DFT results

## Cs3Ag2I7 (I4/mmm)
r2SCAN+rVV10 results
occupation n_5p per Cs atom: 6.0
occupied Cs 5p band center relative to the Fermi level: -7.64 eV
occupation n_4d per Ag atom: 9.7
occupied Ag 4d band center relative to the Fermi level: -4.01 eV
occupation n_5p per I atom: 5.5
occupied I 5p band center relative to the Fermi level: -1.59 eV

## antimony (I4$_{1}$/amd)
r2SCAN+rVV10 results
occupation n_5s per Sb atom: 1.8
occupied Sb 5s band center relative to the Fermi level: -9.17 eV
occupation n_5p per Sb atom: 3.1
occupied Sb 5p band center relative to the Fermi level: -3.31 eV